Computed values

FePd2Ni6 [#12] was studied in PET-OMat-S (machine-learned potential), where its B_0 equals 165 GPa.
Within r2SCAN, ordered Cr3Sn0.5Si0.5 [#148] is found to have a mean density of states in a window of roughly ±0.4 eV centred on E_F of 0.794 states/eV per atom.